When interstitial O in a stack of orthorhombic Hf0.5Zr0.5O2 between TiN(111) electrodes with 5.6 more O per nm² (1.5 Å from the electrode's outer plane at interface 2, 6.3×10¹³ per cm²) is calculated with PBEsol (remark: one site in one model; the defect moves or rebonds away from this site; the oxide holds a little charge at the Fermi level; only its sign was checked against measurements), the change in n-type Schottky barrier height, ΔSBH_n (positive with rising EWF) is 0.23 eV.

When vacant O site in amorphous InGaZnO4 (3 K/ps quench) (EF − E_CBM = 0, Δμ = 0 with respect to ½O2) is calculated with HSE06 (relaxed in HSE06) (remark: a learned potential made the glass; not checked against measurements), the σ(E_f) over sites, q = +2 is 0.79 eV.

We ran B2GP-PLYP-D3(BJ)//ωB97X-D3(BJ) on gaseous SiCl3(dmp) (name: trichloro(3-dimethylaminopropyl)silane) (remark: not checked against measurements) and found that its vertical ionization potential is 8.60 eV, its ionization energy (adiabatic) is 7.71 eV, its EA_ad is 0.27 eV and its anion VDE is 2.21 eV.

When the gas-phase dissociative electron attachment e⁻ + Bi(vinyl)3 → Bi(vinyl)2 + C2H3⁻ is calculated with PBE0-D3(BJ)//ωB97X-D3(BJ) (remark: not checked against measurements), the 0 K thermochemical limit for the reaction is 1.80 eV.

We ran PBEsol ΔSCF on r2SCAN+rVV10 geometries on a Si atom (in H4NSi3; bonded to H and N, and to 2 Ru and Al of the surface) of reacted trisilylamine (split into H4NSi3 (on Al and Ru) and 5 × H (on Ru)) on clean (110)-oriented RuAl surface (at a coverage of 1.00/nm²) (remark: not checked against measurements; other products may be lower) and found that its Si 2p3/2 XPS chemical shift vs. Si bonded to 3 H and N in the free SiH3(NSi2H6) molecule, corrected by adding the work function of the surface without the adsorbate is -2.88 eV.

When the cleavage of the Ge-H bond in GeH3-H by aqueous F⁻ (3 additional explicit water molecules, 1 M etchant, direct pathway without adduct formation) is calculated with LC-ωPBE-D3(BJ)/SMD//B3LYP-D4 (remark: this method missed its lab check), the Gibbs free energy of association of the separated reactants into the reactant complex at 25 °C is 30.2 kJ/mol, the ΔG‡ vs. separated reactants (Ge–F formation, Ge–H cleavage, H transfer, 25 °C) is 174.8 kJ/mol and the ΔG of the product complex vs. separated reactants (25 °C) is 47.5 kJ/mol.

We ran ωB97M(2)//PBE0-D3(BJ) on the gas-phase reaction RhF3 + NH3 → RhF2(NH2) + HF (remark: not checked against measurements; a ground state's spin is unsure) and found that its enthalpy of reaction at 298 K is -59.2 kJ/mol.

We ran dielectric-dependent r2SCAN hybrid on r2SCAN geometries on interstitial iron atom at a 90° Shockley partial dislocation in Si (#227) (Burgers vector 1/6⟨112⟩, line along ⟨110⟩, glide plane (111), core structure: glide set, with the single-period reconstruction, one defect per 15.4 Å of line) (remark: the same calculation in r2SCAN missed its lab check; for the charge and state that HSE06 prefers; the clean core has a lower form, which was corrected for) and found that its Eb to the dislocation (q = +1, Eb > 0 attractive) is 0.27 eV.

We ran r2SCAN+rVV10 on the reaction Ru(EtCp)2 → C14H17Ru* + H* (by C-H scission; Ru(EtCp)2 = bis(ethylcyclopentadienyl)ruthenium) at a full inhibitor layer of 1,3-dimethylimidazol-2-ylidene (bound by IMe → C5H7N2* + ½ H2; 3.8 per nm²) on bare (0001) face of ruthenium (A = 1.57 nm² per cell) (remark: not checked against measurements; a higher saddle may lie on the way) and found that its apparent activation energy relative to the separated reactants is 2.22 eV, its energy barrier with respect to the adsorbed state is 2.96 eV and its inhibitor-induced shift in transition-state energy (inhibited minus uninhibited surface, each at its best site) is 4.51 eV.

When oxygen vacancy near the a-HfO2/a-Al2O3 interface (mixed Al/Hf coordination (1 Al, 3 Hf), 0.5 Å inside a-HfO2 from interface 2) is calculated with TASK (remark: one site in one model; not converged with the cell's size; the same calculation in HSE06 missed its lab check), the effective U for charge state -1 is -0.53 eV.

When SiICH3* dissociation to SiCH3* + I* over Si-terminated TiSi(210) (lattice constants b < c < a) is calculated with rev-vdW-DF2 (remark: not checked against measurements), the reaction energy with each species adsorbed separately is 0.13 eV.

We ran rev-vdW-DF2 on the Cu_4 cluster on a 1T-PtSe2 monolayer (most stable cluster geometry obtained, surface reaction not included) (remark: the same calculation in r2SCAN+rVV10 missed its lab check) and found that its cluster binding energy per atom vs. separated adatoms on the surface (positive = bound) is 0.43 eV, its E/atom above the bulk metal is 1.35 eV, its cohesive energy per atom of the adsorbed cluster, including its bonding to the surface, vs. free atoms (positive = bound) is 2.25 eV and its fragmentation energy into adsorbed clusters of 2 and 2 atoms is 1.25 eV.

We ran DD-r2SCAN on a Bi substitutional on Si (Bi_Si) in alpha-quartz SiO2 (#154) (spin-polarized, total moment 1 μB at charge state 0 and 0 μB at charge state -1) (remark: one vibration describes it poorly; such values missed their lab check) and found that its Huang–Rhys factor for lattice relaxation after the charge-state change -1 → 0, evaluated in charge state 0 is 46, its effective vibrational quantum ħΩ at charge 0 along the generalized coordinate Q between charge states 0 and -1 is 27 meV, its Huang–Rhys factor for lattice relaxation after the charge-state change 0 → -1, evaluated in charge state -1 is 42, its effective vibrational quantum ħΩ at charge -1 along the generalized coordinate Q between charge states 0 and -1 is 31 meV and its emission FWHM at 0 K for hole capture in charge state -1 is 0.50 eV.

When a Pca2_1 Hf0.5Zr0.5O2 (011) slab in vacuum (6 cation layers) (polar c axis, layer-by-layer Hf/Zr ordering, coverage of 3 H2O on each face with 1 H⁺ relocated from the positive to the negative face, both per 37 Å²) is calculated with r2SCAN+rVV10 (remark: not checked against measurements; some molecules are loosely bound and turn easily; sensitive to the arrangement of H), the vacuum level (VL) offset of the +P face with respect to the −P face is -0.30 eV and the ionisation energy change ΔIE from the bare film (bulk band-edge reference, two-face average) is -0.30 eV.

When a defect pair of a C substitutional on Al and a Zn substitutional on Al (C_Al–Zn_Al) in corundum (Al2O3) (charge 0, C1 symmetry, local vibrational mode: the 2nd highest of 3) is calculated with r2SCAN (remark: its lab check passed, but had no case like this), the harmonic frequency is 1356 cm-1 and the harmonic frequency with ¹³C substituted for ¹²C at the defect C atom is 1317 cm-1.

When the reaction Ir(acac)(CO)* → Ir(acac)* + CO* on Ir(111) (acac: acetylacetonate) is calculated with RPBE//rev-vdW-DF2, the intrinsic activation energy of the surface step, from the adsorbed reactant is 0.83 eV.

We ran r2SCAN+rVV10 on a t-HfO2 (110) slab in vacuum (P42/nmc, 6 cation layers) (indices based on a 3.6 × 3.6 × 5.2 Å unit cell, F substituted for 1 O per 26 Å² on each face, 2 F per O removed) (remark: not checked against measurements; it may have no barrier to the lower form; only metastable) and found that its mean d(M–F_2c) on the higher-E_vac face is 2.13 Å, its mean Bader charge on F atoms coordinated to 2 cations on the higher-vacuum-level face is -0.75 e, its mean d(M–O_2c) on the higher-E_vac face is 1.96 Å, its mean Bader charge on O atoms coordinated to 2 cations on the higher-vacuum-level face is -1.18 e, its mean d(M–O_3c) on the higher-E_vac face is 2.13 Å and its mean Bader charge on O atoms coordinated to 3 cations on the higher-vacuum-level face is -1.34 e.

When [TaO(C2H4NO2)2(OH)(H2O)](aq) (pentagonal bipyramidal, singlet, ligand bound by 2 amine N and 2 carboxyl O; ligand, in any protonation state: glycinate) is calculated with B3LYP-D4/C-PCM with 12 explicit outer waters, the number of hydrogen bonds accepted from outer-sphere water molecules is 7.

When an O atom (bonded to 1 Ga and 2 Zn; 3.56 Å from the defect) at an O vacancy holding one H (charge -1; as H on metal; the missing O was bonded to 1 Ga and 2 Zn; nearest metals Ga at 1.9 Å, Zn at 2.0 Å, Zn at 2.5 Å, Zn at 3.5 Å and Zn at 3.6 Å) in amorphous In-Ga-Zn-O (In:Ga:Zn = 1:1:4) is calculated with LAK on r2SCAN geometries (remark: such values missed their lab check; a learned potential made the glass; metals trap two of the electrons, and in HSE06 such forms are almost never as stable as charge +1; includes a lasting rearrangement of the glass), the C_Q (e²qQ/h) of ¹⁷O is 3.53 MHz.

We ran r2SCAN + Boltzmann transport with a constant relaxation time on AlB2-type VB2 (r2SCAN-optimized geometry) (remark: this method missed its lab check on Hall coefficients for a constant mean free path) and found that its ordinary Hall effect (OHE) coefficient in a weak a-axis magnetic field at 295 K (negative for electrons) is -1.08 ×10⁻¹⁰ m³/C, its RH (ordinary, B → 0, B ∥ c, T = 295 K, negative if electron-like) is -1.11 ×10⁻¹⁰ m³/C and its direction-averaged ordinary low-field Hall coefficient RH at 295 K (negative for electrons) is -1.09 ×10⁻¹⁰ m³/C.

When the reaction Al(C2H5)Cl2* → AlCl2* + C2H5* on Al-terminated Al3Ta(110) is calculated with r2SCAN+rVV10//rev-vdW-DF2 (remark: this method puts whole depositions too far uphill), the reaction energy with each species adsorbed separately is 0.70 eV.

We ran harmonic transition-state theory on rev-vdW-DF2 on the reaction C2H4* → CH2CH* + H* on N/Ti-terminated TiN(100) (remark: this method missed its lab check on barriers) and found that its log10 kf(200 °C) in s⁻¹ is -1.1, its log10 kf(300 °C) in s⁻¹ is 1.2, its log10 kf(400 °C) in s⁻¹ is 2.9, its log10 of the reverse rate coefficient in s⁻¹ per surface site at 300 °C, for unit coverages of the reacting species is 8.8 and its log10 of the reactive sticking coefficient at 300 °C is -10.7.

When a Si atom (bonded to 2 N at 1.63 to 1.76 Å and 2 O at 1.67 to 1.68 Å; 1.6 Å from the defect's centre; 2.8 Å into the amorphous Si4O5N2 from the interface) at an N dangling bond (backed by two Si) (charge -1; 3.8 Å into the amorphous Si4O5N2 from the interface) in a stack of Si(001)–Si4O5N2 interface is calculated with r2SCAN ΔSCF on HSE06 geometries (remark: atoms' shifts narrowly missed their lab check; one small model of the interface; the frozen core made Si's shifts 12% too large in test molecules; includes this model's interface dipole), the ΔBE(Si 2p) vs. the interior mean of defect-free Si is 1.46 eV.

When the surface reaction SiF2CH3(a) → SiFCH3(a) + F(a) on the Si termination of hexagonal MoSi2(10-11) is calculated with optB88-vdW//rev-vdW-DF2 (remark: not checked against measurements), the reaction energy with each species adsorbed separately is -0.17 eV.

We ran rev-vdW-DF2 on CHCC adsorbed on CoAl(110) exposing both Al and Co atoms and found that its Bader charge on the adsorbate (net) is -1.67 e, its adsorbate-induced work function change, one adsorbate per 0.91 nm² is -0.17 eV and its maximum harmonic vibrational wavenumber of the adsorbate is 2971 cm-1.

We ran TASK on r2SCAN geometries on Si3Ge (P-4m2) with B on 0.694% of the Si sites (2.5×10²⁰ cm⁻³) (ordered alloy, periodic array of neutral dopants, site beside 4 Si, at the undoped r2SCAN lattice, site symmetry -42m, no spin-orbit coupling) (remark: the same calculation in HSE06 missed its lab check; another form is close in energy, and other methods may prefer it) and found that its hole optical effective mass along c from the rigid bands of the pristine host at equal carrier density is 0.284 m₀ and its optical effective mass in the plane normal to c of the pure host with the Fermi level rigidly shifted to give the same hole density is 0.287 m₀.

When the gas-phase ligand exchange NbF5 + SiH2I2 → NbF4I + SiH2FI is calculated with transition-state theory with Eckart tunneling on PBE0-D3(BJ)//ωB97X-D3(BJ) (remark: not checked against measurements), the log10(k∞/cm³ molecule⁻¹ s⁻¹) at 100 °C is -22.3, the log10(k∞/cm³ molecule⁻¹ s⁻¹) at 200 °C is -20.7, the log10(k∞/cm³ molecule⁻¹ s⁻¹) at 300 °C is -19.6 and the log10(k∞/cm³ molecule⁻¹ s⁻¹) at 400 °C is -18.9.

When interstitial H (H_i) in β-Si3N4 (charge state -1) is calculated with r2SCAN (remark: such values missed their lab check; the frozen core may make Si's shifts 10 to 20% too large), the Si 2p ΔBE (initial state, defective minus perfect crystal, 2-atom average at 1.6 Å from the defect center) is -0.89 eV, the initial-state shift in Si 2p core-electron binding energy (ΔCEBE) from its perfect-crystal value, for a single atom 2.3 Å from the defect center is -0.58 eV, the Si 2p ΔBE (initial state, defective minus perfect crystal, 2-atom average at 2.6 Å from the defect center) is -0.47 eV, the initial-state Si 2p core-level binding energy shift relative to the pristine crystal, averaged over 2 atoms at 3.4 Å from the defect center (lower value of 2 inequivalent site types at that distance) is -0.52 eV, the initial-state ΔEB(Si 2p) w.r.t. perfect crystal (one atom at r = 3.4 Å from defect center, higher-valued of 2 site types at this r) is -0.36 eV and the initial-state shift in Si 2p core-electron binding energy (ΔCEBE) from its perfect-crystal value, for a single atom 3.8 Å from the defect center is -0.84 eV.

We ran r2SCAN on an O vacancy near the interface of amorphous SiO2 on amorphous InGaZnO4 (3.0 Å into the amorphous SiO2 from interface 2, at a site bonded to 2 Si, Fermi level at the VBM of amorphous InGaZnO4, against O2 molecules) (remark: one site in one model; not checked against measurements) and found that its formation energy of the defect with charge q = +1 is 4.36 eV and its formation energy of the defect with charge q = 0 is 6.02 eV.

When the perovskite phase of SrTiO3 ((001) film clamped to the lattice of SrIrO3, space group Ima2, pseudocubic axes a ≤ b) is calculated with PBEsol on r2SCAN+rVV10 geometries (remark: not checked against measurements), the mean Born dynamical charge of oxygen in the a direction is -3.08 e, the average Born effective charge of O along the b axis is -3.08 e and the ⟨Z*cc⟩ of O is -3.24 e.

When the gas-phase dissociation SnMe3(SiH3) → SnMe3 + SiH3 is calculated with B2GP-PLYP-D3(BJ)//ωB97X-D3(BJ) (remark: not checked against measurements), the bond dissociation energy at 0 K is 2.88 eV.

We ran ωB97M-V//ωB97X-D3(BJ) on the gas-phase dissociative ionization e⁻ + PtF3 → PtF2⁺ + F + 2 e⁻ (remark: not checked against measurements) and found that its 0 K thermochemical limit for the reaction is 13.66 eV.